Simulation summary

PdYAs [P-6m2]
functional: PBEsol
bulk modulus: 112 GPa

Cs3RbAg2P2 [Pm]
functional: HSE06
bulk modulus: 18 GPa

Ga3RhSr [I4mm]
functional: PBEsol
bulk modulus: 74 GPa

ordered Al0.5In0.5N [P-4m2]
functional: PET-OMAD-S (machine-learned potential)
bulk modulus: 163 GPa

SnAg2MgS4 [I-42m]
functional: PET-OMAD-S (machine-learned potential)
bulk modulus: 57 GPa

Pt3LaP [P4mm]
functional: PBEsol
bulk modulus: 177 GPa

ZnRh2Ba [R-3m]
functional: PET-OMAD-S (machine-learned potential)
bulk modulus: 72 GPa

Co4WMoTi6 [I4/mmm]
functional: PBEsol
bulk modulus: 191 GPa

In2Ga2AlAs5 [I-4m2]
functional: PET-OMAD-S (machine-learned potential)
bulk modulus: 60 GPa

SnRaLi2Se4 [I-42m]
functional: PBEsol
bulk modulus: 34 GPa

Ga2Ag2LaSr [P-3m1]
functional: SevenNet-0 (machine-learned potential)
bulk modulus: 43 GPa

BiHfZn [P4/nmm]
functional: PET-OMat-S (machine-learned potential)
bulk modulus: 66 GPa

Sn2HfGeO8 [C2/m]
functional: PBEsol
bulk modulus: 206 GPa

Sc2PBi [P6_3/mmc]
functional: PBEsol
bulk modulus: 82 GPa

PdGa2 [Fm-3m]
functional: HSE06
bulk modulus: 105 GPa

Hf4CO [P2/m]
functional: HSE06
bulk modulus: 173 GPa

AlPtCa [P4/nmm]
functional: PBEsol
bulk modulus: 74 GPa

AgCa4As [P2/m]
functional: r2SCAN+D3(BJ)
bulk modulus: 24 GPa

BeCd4Se5 [I-4]
functional: PET-OMat-S+D3(BJ) (machine-learned potential)
bulk modulus: 55 GPa

Pt2Si [Fm-3m]
functional: PET-OMAD-S (machine-learned potential)
bulk modulus: 222 GPa

Rh2IrV3 [C2/m]
functional: PET-OMat-S (machine-learned potential)
bulk modulus: 226 GPa

Mo2RhCo [Pmmm]
functional: PBEsol
bulk modulus: 289 GPa

ZrOHI [R-3m]
functional: rVV10
bulk modulus: 53 GPa

Ga2In3P4As [Imm2]
functional: SevenNet-0 (machine-learned potential)
bulk modulus: 60 GPa